Computed values

r2SCAN+rVV10 run on GaS(0001) (P63/mmc) on SrZn2P2(0001) (P-3m1) finished: work of separation per unit area = 0.295 J m⁻², closest atomic contact across the interface = 2.97 Å, interface dipole potential = -0.427 eV
r2SCAN+rVV10 run on RbDyS2(11-20) (R-3m) on MoTe2(0001) (P63/mmc), coincidence cell 2 finished: work of separation per unit area = 0.307 J m⁻², closest atomic contact across the interface = 3.54 Å, interface dipole potential = -0.432 eV
r2SCAN+rVV10 run on Cmce LaOS(201) on Fd-3m Si(110) finished: work of separation per unit area = 1.76 J m⁻², closest atomic contact across the interface = 1.65 Å, interface dipole potential = -1.22 eV
r2SCAN+rVV10 run on Pm-3m NbO(110) on Pm-3m LaAlO3(110) (remark: this method failed a lab check: work of separation) finished: work of separation per unit area = 1.68 J m⁻²
r2SCAN+rVV10 run on Pm-3m K3OI(100) on P63mc GaN(11-20) finished: work of separation per unit area = 1.69 J m⁻², closest atomic contact across the interface = 1.91 Å, interface dipole potential = -3.99 eV
r2SCAN+rVV10 run on KBiS2(10-14) (R-3m) on SrS(100) (Fm-3m) finished: work of separation per unit area = 0.872 J m⁻², closest atomic contact across the interface = 2.91 Å, interface dipole potential = 0.429 eV
r2SCAN+rVV10 run on K(110) on TaN-ended Ta2N(10−11) (ε-Fe2N structure) finished: interface separation energy = 0.900 J m⁻², W_adh (upper limit 2 × metal surface energy) = 0.265 J m⁻², θ_c = 0 deg, interface distance d_int = 2.13 Å
r2SCAN+rVV10 run on BN(110) (F-43m) on Na2S(110) (Fm-3m) finished: work of separation per unit area = 0.744 J m⁻², closest atomic contact across the interface = 2.08 Å, interface dipole potential = 2.18 eV
r2SCAN+rVV10 run on Pm-3n W(100) on Pm-3m Ca3SnO(100), fit 2 (remark: this method failed a lab check: work of separation) finished: work of separation per unit area = 2.23 J m⁻²
r2SCAN+rVV10 run on RuB2(110) (Pmmn) on Mo2B(001) (I4/mcm) finished: work of separation per unit area = 5.17 J m⁻², closest atomic contact across the interface = 2.17 Å, work function of the film minus that of the substrate = 0.229 eV
r2SCAN+rVV10 run on Er2O2Se(0001) (P-3m1) on RbTbSe2(0001) (R-3m) finished: work of separation per unit area = 0.182 J m⁻², closest atomic contact across the interface = 2.97 Å, interface dipole potential = 0.438 eV
r2SCAN+rVV10 run on GaAs(110) (F-43m) on CaZrO3(100) (Pnma) finished: work of separation per unit area = 1.35 J m⁻², closest atomic contact across the interface = 1.90 Å, interface dipole potential = 1.25 eV
r2SCAN+rVV10 run on Au(110) (Fm-3m) on NaInSe2(01-12) (R-3m), coincidence cell 3 (remark: this method failed a lab check: work of separation) finished: work of separation per unit area = 0.938 J m⁻²
r2SCAN+rVV10 run on Rh(111) (Fm-3m) on FePt(101) (P4/mmm) finished: work of separation per unit area = 4.69 J m⁻², closest atomic contact across the interface = 2.64 Å, work function of the film minus that of the substrate = 0.426 eV
r2SCAN+rVV10 run on TaIr3(100) (Pm-3m) on LaP(100) (Fm-3m) (remark: this method failed a lab check: work of separation) finished: work of separation per unit area = 2.92 J m⁻²
r2SCAN+rVV10 run on KTbS2(10-14) (R-3m) on SrTiO3(110) (Pm-3m) finished: work of separation per unit area = 0.765 J m⁻², closest atomic contact across the interface = 2.26 Å, interface dipole potential = -0.0502 eV
r2SCAN+rVV10 run on I-42d CuAlTe2(110) on Pm-3m Ca3SnO(110) finished: work of separation per unit area = 0.957 J m⁻², closest atomic contact across the interface = 2.67 Å, interface dipole potential = 1.64 eV
r2SCAN+rVV10 run on TaNi2(112) (I4/mmm) on Ni3S2(10-11) (R32) finished: work of separation per unit area = 3.23 J m⁻², closest atomic contact across the interface = 2.19 Å, work function of the film minus that of the substrate = -1.19 eV
r2SCAN+rVV10 run on SrSe(100) (Fm-3m) on Cu2ZnSiTe4(001) (I-42m) finished: work of separation per unit area = 0.637 J m⁻², closest atomic contact across the interface = 2.41 Å, interface dipole potential = -0.996 eV
r2SCAN+rVV10 run on SrWO4(101) (I41/a) on KLuS2(0001) (R-3m), coincidence cell 2 finished: work of separation per unit area = 0.782 J m⁻², closest atomic contact across the interface = 2.53 Å, interface dipole potential = 1.63 eV
r2SCAN+rVV10 run on WC(10-10) (P-6m2) on Hf2Si(001) (I4/mcm) finished: work of separation per unit area = 5.13 J m⁻², closest atomic contact across the interface = 2.24 Å, work function of the film minus that of the substrate = 1.04 eV
r2SCAN+rVV10 run on SrTiO3(100) (Pm-3m) on Sr3Sn2O7(100) (Cmcm) finished: work of separation per unit area = 2.95 J m⁻², closest atomic contact across the interface = 1.93 Å, interface dipole potential = 2.07 eV
r2SCAN+rVV10 run on Ag(111)/LiTaO3(10−10) (remark: this method failed a lab check: a work of adhesion's change between two substrates) finished: interface separation energy = 0.620 J m⁻², W_adh (upper limit 2 × metal surface energy) = 0.625 J m⁻², θ_c = 120 deg
r2SCAN+rVV10 run on Ga2AsP(100) (P-4m2) [zincblende (110)] on CdO(100) (Fm-3m) finished: work of separation per unit area = 0.933 J m⁻², closest atomic contact across the interface = 1.92 Å, interface dipole potential = 1.28 eV
r2SCAN+rVV10 run on Im-3m Na(110) on P21/m Nb2Se3(10-1) finished: work of separation per unit area = 0.998 J m⁻², closest atomic contact across the interface = 2.81 Å, work function of the film minus that of the substrate = -1.96 eV
r2SCAN+rVV10 run on MoO3(100) (Pnma) on KPrS2(10-14) (R-3m) finished: work of separation per unit area = 0.463 J m⁻², closest atomic contact across the interface = 2.55 Å, interface dipole potential = 1.57 eV
r2SCAN+rVV10 run on AlSb(110) (F-43m) on ZnSnSb2(110) (I-42d) finished: work of separation per unit area = 1.39 J m⁻², closest atomic contact across the interface = 2.62 Å, interface dipole potential = -0.0189 eV
r2SCAN+rVV10 run on SrRuO3(010) (Pnma) on SrZnF4(001) (I41/a) (remark: this method failed a lab check: work of separation) finished: work of separation per unit area = 1.52 J m⁻²
r2SCAN+rVV10 run on Pm-3m ScAl3(100) on I-42m Cu2CdSnS4(001) (remark: this method failed a lab check: work of separation) finished: work of separation per unit area = 1.43 J m⁻²
r2SCAN+rVV10 run on KF(100) (Fm-3m) on B6O(10-11) (R-3m), coincidence cell 2 finished: work of separation per unit area = 1.07 J m⁻², closest atomic contact across the interface = 1.43 Å, interface dipole potential = -3.60 eV
r2SCAN+rVV10 run on Sn(110) (I41/amd) on Mo2B(101) (I4/mcm), coincidence cell 4 finished: work of separation per unit area = 2.97 J m⁻², closest atomic contact across the interface = 2.32 Å, work function of the film minus that of the substrate = 0.453 eV
r2SCAN+rVV10 run on ZrMo2O8(20-1) (C2/c) on Si(111) (Fd-3m), coincidence cell 2 finished: work of separation per unit area = 2.28 J m⁻², closest atomic contact across the interface = 1.65 Å, interface dipole potential = 1.05 eV